{"compound": "cubic Zn₂Ni₆C(111) slab", "space_group": "Fm-3m, No. 225", "system": "16.6 Å thin film", "method": "r2SCAN", "work function [eV]": 5.22}
{"compound": "tetragonal Zn₄Pd₅Pt₄(110) slab", "space_group": "I4/m, No. 87", "system": "13.7 Å thin film", "method": "r2SCAN", "work function [eV]": 4.98}
{"compound": "hexagonal Al₂Pd₄YCa(11-20) slab", "space_group": "P-6m2, No. 187", "system": "4.3 Å thin film", "method": "r2SCAN", "work function [eV]": 3.67}
{"compound": "rhombohedral Cu₄Ag₂Pt(11-20) slab", "space_group": "R3m, No. 160", "system": "4.1 Å thin film", "method": "N12", "work function [eV]": 4.18}
{"compound": "orthorhombic Ni₃Co₄(110) slab", "space_group": "Immm, No. 71", "system": "10.0 Å thin film", "method": "PBEsol", "work function [eV]": 5.18}
{"compound": "cubic SnPd₂Tb(110) slab", "space_group": "Fm-3m, No. 225", "system": "4.7 Å thin film", "method": "HSE06", "work function [eV]": 3.10}
{"compound": "Sc5ZrRu6", "space_group": "Immm", "system": "(001) surface, 20.2 Å film", "method": "PBEsol", "work function [eV]": 4.13}
{"compound": "tetragonal Ga₄Ba(100) slab", "space_group": "I4/mmm, No. 139", "system": "11.3 Å thin film", "method": "r²SCAN+SOC", "work function [eV]": 3.54}